Na2HgSe2 in No. 72
functional: r2SCAN+rVV10
volume: 25.7 Å³/atom